Calculated properties

sX-LDA gives a (0001)-oriented film of Pt<sub>3</sub>Zn<sub>2</sub> (approximately 11 Å thick, {111} in cubic notation, with iridium replacing the outermost platinum) a theoretical energy band gap of 0.00 eV.

hybrid DFT (HSE06) predicts that a ruthenium-on-cobalt substitution in CaCo<sub>2</sub>SiP [No. 107] (1-in-10 replacement) has a density of electronic states g(E) within roughly 0.4 eV on either side of the Fermi level of 0.234 states/eV per atom.

DFT (r2SCAN) gives Ta4CoRu7Al4 [P-43m] a density of electronic states g(E) within roughly 0.4 eV on either side of the Fermi level of 0.102 states/eV per atom, a spin polarization P close to the Fermi level of 70.22 %, a max. atomic spin moment m<sub>s</sub> of 1.285 μ_B and a mixing enthalpy with respect to Fm-3m TaCo<sub>2</sub>Al and Fm-3m TaRu<sub>2</sub>Al of 19.48 meV/atom.

hybrid DFT (HSE06) predicts that a (010) slab of Au<sub>2</sub>GeBi<sub>2</sub> [No. 2] (12.0 Å thin film) (remark: doubtful: it includes the strain energy of another functional's geometry) has a surface energy σ of 0.51 J/m².

HISS gives a neutral nitrogen-site vacancy (site 3 of 6) in ZrTi<sub>4</sub>NbN<sub>6</sub> [No. 156] (calculated in a cell of 48 atoms) (remark: doubtful: the cells may differ in a second way, such as a distortion that only some of them made, so their differences needn't come from the stated change) a density of electronic states g(E) within roughly 0.4 eV on either side of the Fermi level of 0.307 states/eV per atom.

DFT (r2SCAN) gives a (101) slab of U<sub>2</sub>N<sub>2</sub>Te [No. 139] (3.7 Å thin film) a surface energy σ of 0.98 J/m².

DFT (r2SCAN) gives Ti<sub>2</sub>CoIrRh<sub>2</sub> [No. 13] (remark: doubtful: the cells may be in different spin or electronic states, so their differences needn't come from the stated change) a mixing enthalpy with respect to P2/c TiIrRh and P2/c TiCoRh of 15.71 meV/atom.

MS0 predicts that a lead-on-indium substitution in InGa<sub>3</sub>PAs<sub>3</sub> [No. 160] (1-in-4 replacement) (remark: doubtful: it includes the strain energy of another functional's geometry) has an energy of substitution of 1.47 eV.